Computed values

[r²SCAN+rVV10] CoCp2 adsorbed on fluorinated bixbyite Y2O3(111), with 3.1 bridging F per nm², molecular adsorption, coverage 0.52 nm⁻²: q_ads (Bader, net) = 0.03 e, adsorption-induced change in vacuum level, ΔE_vac = -0.41 eV, modulus of the adsorbate's Hirshfeld-projected spin magnetic moment = 0.98 μB
[DFT-HSE06] Ga3AlP4 (P-43m), Co on Al's site, an ordered alloy (remark: this method missed its lab check): maximum stable charge state = 0.00 e, minimum stable charge q_min = -1 e
[ωB97M-V/C-PCM//B3LYP-D4] the aqueous cleavage of the B-O bond of BF2-OSi(OH)3 (a cluster model of borosilicate glass) by HF with HCl, 3 further explicit waters, etchant at 1 mol/L, its parts already together, associative path (remark: this method missed its lab check): Gibbs energy change ΔG for forming the prereaction complex from the separated reactants at 25 °C = 19.5 kJ/mol, G(first intermediate, adduct) − G(separated reactants) at 25 °C = -15.9 kJ/mol, G(INT2, adduct) − G(separated reactants) at 25 °C = -19.4 kJ/mol, G_rel of the product complex (25 °C, reference: infinitely separated reactants) = -21.0 kJ/mol
[rev-vdW-DF2] Hf/N-terminated HfN(100) with adsorbed Hf(NH)F2 (remark: this method missed its lab check): formation energy taking Hf(s), HF(g), NH3(g) and H2(g) as the reference states = -5.73 eV
[rev-vdW-DF2] alpha-cristobalite SiO2 (101) surface carrying 4.9 × 10¹⁴ single silanols/cm², band of the O-H stretch of hydrogen-bonded OH bonded to Si (the lower in wavenumber of 2 such; one mode per cell) at the reacting site after the step O-H* + SiMe3(NC4H8) → O-SiMe2(NC4H8)* + CH4, 1.6 nm² surface cell (remark: not checked against measurements; the product may have lower forms): infrared band strength per cell for out-of-plane polarisation = 1200 km/mol
[PBEsol on HSE06 geometries] diamond-cubic Ge, complex of a substitutional Bi impurity and a substitutional P impurity, at the measured lattice, charge +1, spin 1/2, about Cs symmetry, nucleus: Ge with 4 Ge at 2.44 to 2.45 Å, 8.35 Å from the atom with the most spin, mean of 2 alike (remark: this charge is never the stable one; the isotropic part lacks core polarization): isotropic ⁷³Ge hyperfine constant = -17.1 MHz, anisotropic ⁷³Ge hyperfine coupling constant b (A∥ = a + 2b) = -0.53 MHz
[r²SCAN with semicore states] amorphous In-Ga-Zn-O (In:Ga:Zn = 1:3:2), O atom (bonded to 3 Ga at 1.85 to 1.89 Å), quenched sample no. 8, free of defects (remark: such values missed their lab check; a learned potential made the glass): ¹⁷O NMR quadrupolar coupling parameter C_Q = 6.05 MHz
[DFT-HSE06] rutile SnO2, O-site N, total magnetization (μB): 1 for q = +4, 2 for q = +3, metastable minimum for q = +4 (remark: it has rearranged away from the named sites; the same atoms are lower as another defect; one charge is never the lowest (negative U); an unsure charge correction; one vibration describes it poorly; from an extrapolated curve; such values missed their lab check): Huang–Rhys factor in charge state +4, starting from the geometry of charge state +3 = 35, Huang–Rhys factor in charge state +3, starting from the geometry of charge state +4 = 120
[DFT-HSE06] 4H-SiC, complex of a Si antisite on the C site and an O interstitial, 4H polytype, charge -1, spin 1/2, on the hexagonal site of C, about Cs symmetry, nucleus: O with 4 Si at 1.82 to 1.90 Å, part of the defect, 1.82 Å from the atom with the most spin (remark: this charge is never the stable one): ¹⁷O principal hyperfine coupling constant (smallest in magnitude) = -60.5 MHz, intermediate-magnitude principal value of the ¹⁷O hyperfine tensor = -61.4 MHz, oxygen-17 hyperfine interaction tensor eigenvalue farthest from zero = -135 MHz, A_iso^core(¹⁷O) = 20.4 MHz
[transition-state theory on ωB97M-V//r²SCAN+rVV10] unpassivated clean GaP(110) surface, reaction Te (adatom) + P (top layer) → Te (top layer) + P (adatom) (an adatom's exchange into the top layer), 1.25 nm² supercell (remark: not checked against measurements): log10(k/s⁻¹) at 400 °C = 4.0, log10(k/s⁻¹) at 550 °C = 5.6, log10(k/s⁻¹) at 700 °C = 6.8
[DFT-r2SCAN] amorphous oxide of In and Zn in the atomic ratio 1:3, In atom (neighbours O at 2.09, 2.09, 2.11, 2.17 and 2.43 Å; nearest metal Zn at 2.83 Å; 4.85 Å from the defect) at an O vacancy holding one H (charge 0; as H on metal; the missing O was bonded to 4 Zn; nearest metals Zn at 1.9 Å, Zn at 2.1 Å, Zn at 2.1 Å, Zn at 2.7 Å and Zn at 3.3 Å) (remark: not checked against measurements; a learned potential made the glass; the structure isn't a minimum in HSE06; it may ionize in a larger cell; this method's Ga and In couplings were 30 to 70% too small in two measured radicals; the isotropic part lacks core polarization; this form is never the stable one in HSE06): isotropic part of the ¹¹⁵In hyperfine tensor = 120 MHz, ¹¹⁵In hyperfine interaction along the principal axis of weakest coupling = 119 MHz, ¹¹⁵In hyperfine coupling tensor principal component (intermediate in magnitude) = 119 MHz, largest-magnitude principal value of the ¹¹⁵In hyperfine tensor = 122 MHz
[r²SCAN on r²SCAN+rVV10 geometries] a free-standing (110) film of 6 cation layers cut from rutile (P42/mnm) TiO2, 2×1 cell, bare, doped with 2 Nd for Ti and 1 O vacancy per 38 Å² cell, dopants in the second cation layer (remark: the same calculation in r2SCAN+rVV10 missed its lab check): E_seg (vs. film center, < 0 favorable) = -0.002 eV per Nd